Crystal, System, Functional, Remark, Energy of the transition state relative to the neutral dangling bond alone and HCl in the gas [eV]
In dangling bond with two P and one O back bonds near the interface between Al2O3 and In-terminated InP(001), "0.5 Å into the InP from interface 1, the upper cation-terminated (001) face of InP against Al2O3, total charge 0, reaction: In• + HCl → In-Cl + H", r2SCAN, "one path at one site in one model; the released atom ends up bonded, not free; a higher saddle may be missing; not checked against measurements", 0.44